Calculated properties

We ran WC on MgCdPt2In2 [P-4m2] (+2% biaxial strain in the (001) plane) and found that its mean density of states in a window of roughly ±0.2 eV centred on EF is 0.428 states/eV per atom.